Within binary-encounter-Bethe (BEB) theory on G0W0 levels//ωB97X-D3(BJ), gaseous SiH2(NEtMe) (name: (ethylmethylamido)dihydridosilicon) (remark: this method missed its lab check) is found to have a peak total electron-impact ionization cross section of 15.7 Å².

Within HSE, oxygen at an interstitial site near the junction of monoclinic-phase ZrO2(001) and amorphous SiO2 (2.4 Å into the monoclinic ZrO2 from interface 1, bonded to 1 O at charge +2, bonded to 1 Si + 1 Zr at charge -2) (remark: one site in one model; the defect moves or rebonds away from this site) is found to have a net spin moment (charge state -1) of 1 μB, a length of the O atom's shortest bond, to Si (charge state -1) of 1.582 Å, an intrinsic atomic orbital (IAO) charge of the O atom (charge state -1) of -0.87 e and a largest Hirshfeld spin of one atom, on O (charge state -1) of 0.51 μB.

Within r2SCAN on HSE06 geometries, Ni_{Sn} in rutile SnO2 [P4_2/mnm, no. 136] (charge -1, spin 3/2, about D2h symmetry, nucleus: Sn with 6 O at 2.04 to 2.09 Å, 3.15 Å from the atom with the most spin, mean of 2 alike) (remark: the ground state is unsure; the isotropic part lacks core polarization) is found to have an isotropic ¹¹⁹Sn hyperfine coupling a of 65.9 MHz and an axial ¹¹⁹Sn hyperfine coupling b (A∥ = a + 2b) of -1.06 MHz.

the fragmentation of Rh(100)-bound BH2OC(CF3)(CHC(CF3)(O)) into BH2 and hexafluoroacetylacetonate (hfac) adsorbates (hfac: hexafluoroacetylacetonate) was studied in optB88-vdW//rev-vdW-DF2 (remark: not checked against measurements; a lower, chelated state may have been missed), where its reaction energy (each species adsorbed separately) equals -0.35 eV.

Within r2SCAN with HSE06 band edges, Rh_{Zn} in ZnSe (remark: less sure for a partly filled d or f shell; a charge may not be stable; the host's gap may be too narrow) is found to have a transition level above valence band (+2/+1) of 0.11 eV and a transition level below conduction band (+2/+1) of 2.31 eV.

the reaction Ir(EtCp)(chd)* → Ir(cyclo[C(CHCH3)CHCHCHCH])(chd)* + H* on Ir(111) (chd: 1,3-cyclohexadiene) was studied in harmonic transition-state theory on RPBE//rev-vdW-DF2 (remark: an adsorbate's ring lies on the surface, and has nearly left its metal), where its log10 of the backward rate constant in s⁻¹ (300 °C, per site at unit coverages) equals -4.1.

Within transition-state theory on RPBE with PBEsol's prefactor, a single Au atom adsorbed at an A-type, square-microfaceted step of Pd(111) (remark: the same calculation in r2SCAN+rVV10 missed its lab check on barriers; the slab's magnetism may be an artefact) is found to have a rate per path of hopping on the terrace (25 °C) of 2.2e+10 s⁻¹ and a rate per path of hopping on the terrace (100 °C) of 5e+10 s⁻¹.

Within RPBE//rev-vdW-DF2, the reaction Ni(EtCp)* + H* → Ni* + EtCpH* on Ni/Si-terminated NiSi(010) (axes b < a < c) (EtCpH: 1-ethylcyclopentadiene) (remark: the surface itself rearranges; only an estimate, as no saddle converged) is found to have an activation barrier from the separately adsorbed reactants of 1.76 eV.

the reaction chd* → cyclo[CH2CHCHCHCHCH]* + H* on Ru(0001) precovered with 1.9 (Cp) per nm² (1.59 nm² cell, chd: 1,3-cyclohexadiene) was studied in harmonic transition-state theory on optB88-vdW//rev-vdW-DF2 (remark: the same calculation in rev-vdW-DF2 missed its lab check on clean surfaces' barriers; may be too fast, as any rise to the separated fragments isn't counted), where its log10 of the forward rate constant in s⁻¹ (200 °C) equals 12.1, its log10 of the forward rate constant in s⁻¹ (300 °C) equals 12.3 and its log10 of the forward rate constant in s⁻¹ (400 °C) equals 12.4.

Within DFT-LDA, Hf0.5Zr0.5O2:Ce (Pca2₁, Ce on 12.5% of cation sites) (in-plane lattice fixed to the polar phase's (001) plane at 0% biaxial strain, most stable orientation of this phase, one Hf14Zr14Ce4O64 special quasirandom structure) (remark: not checked against measurements) is found to have a shortest edge of the pseudocubic cell of 5.050 Å, a middle edge of the pseudocubic cell of 5.076 Å and a longest edge of the pseudocubic cell of 5.230 Å.

Os-substituted 2H-MoS2 (P63/mmc, 4.17% of Mo replaced, N_Os = 7.7×10²⁰ cm⁻³) (bulk, neutral dopants in a periodic supercell, pristine r2SCAN+rVV10 lattice constants, C2v site symmetry, SOC neglected) was studied in r2SCAN on r2SCAN+rVV10 geometries (remark: not checked against measurements), where its shift on doping of the lowest level into which the valence band edge splits equals -0.074 eV, its spectral weight of the lowest level into which the valence band edge splits equals 86 %, its shift on doping of the second-lowest level into which the valence band edge splits equals 0.194 eV and its spectral weight of the second-lowest level into which the valence band edge splits equals 11 %.

a silicon dangling bond back-bonded to three oxygen atoms near the interface of SiO2 with Si0.75Ge0.25(110) coherently strained to Si (4.3 Å into the amorphous SiO2 from interface 2, total charge 0, reaction: Si-H + NH3 → Si-NH2 + H2) was studied in r²SCAN (remark: one path at one site in one model; an end point may not be fully relaxed; may include a change elsewhere in the stack; the path dips below its end; not checked against measurements), where its energy of the final state relative to the neutral passivated site alone and NH3 in the gas equals -0.03 eV.

Within r²SCAN, Zr_{Sc}-N_{O} in bixbyite Sc2O3 (charge 0, C1 symmetry, local vibrational mode: the only one) is found to have a share of the mode's kinetic energy (on the defect's N) of 0.63 and an angle of the motion from a ⟨110⟩ direction (for the defect's N) of 9 degrees.

Li_{Ga}-Cl_{O} in monoclinic Ga2O3 (charge -1, on the Ga site with 4 O at 1.84 to 1.87 Å and the O site with 3 Ga at 1.84 to 1.94 Å, atom: Li with 3 O at 1.81 to 1.85 Å and 1 Cl at 2.28 Å, part of the defect) was studied in HSE06 ΔSCF on r2SCAN geometries (remark: such values missed their lab check, which had only other elements), where its core-level Li 1s binding-energy shift (relative to Li on Ga's site at charge -2) equals -0.17 eV.

Within HSE06 on r2SCAN geometries, an O atom (neighbours Zn at 1.95 Å (which has 3 O), In at 2.08 Å (5 O), In at 2.11 Å (6 O), In at 2.34 Å (6 O); 2.98 Å from the defect) at interstitial H (charge -1; as H on metal; nearest metals Zn at 1.7 Å, In at 2.2 Å, In at 2.4 Å, Zn at 3.1 Å and In at 3.1 Å) in amorphous InZnO_x (In/Zn = 5/1) (remark: such values missed their lab check; a learned potential made the glass; usually not the lowest form at this charge; includes a lasting rearrangement of the glass) is found to have a quadrupole coupling C_Q of ¹⁷O of 1.72 MHz and a field-gradient asymmetry η of 0.78.

In_{Hf} in HfC [Fm-3m, no. 225] was studied in optB86b-vdW on r2SCAN geometries (remark: not checked against measurements), where its solution energy (against bulk In and bulk Hf) equals 6.35 eV.